## gaseous Mo(C6H8N)3 (C6H8N has SMILES Cc1ccc(C)[n-]1), from the crystal with space group P21/c, Z = 8 per primitive cell
r²SCAN on an unrelaxed geometry taken from a crystal results
energy difference E(S = 3/2) minus E(S = 1/2): 228 kJ/mol